YPt3Ge (P4mm) by HSE06 → density of states within about 0.2 eV of the Fermi level 0.336 states/eV per atom, shear modulus (Hill average) 57.65 GPa, Young's modulus (Hill average) 151.6 GPa, elastic constant C11 214.0 GPa, elastic constant C12 105.3 GPa, elastic constant C13 94.10 GPa